With HSE06, we obtain for Ba₂CaB₂S₆ (C2/m, No. 12) a shortest interatomic contact of 1.803 Å.
With r2SCAN, we obtain for TiV₆Mn₂ (C2/m, No. 12) a shortest interatomic contact of 2.426 Å.
With r2SCAN, we obtain for a (112̄0)-oriented Hf₄C₂SiGe surface (P6̄m2, No. 187) (film thickness 6.5 Å) a shortest interatomic contact of 2.114 Å.
Calculations on NdSBr (P2₁/c, No. 14) with PBEsol yield a shortest interatomic contact of 2.761 Å.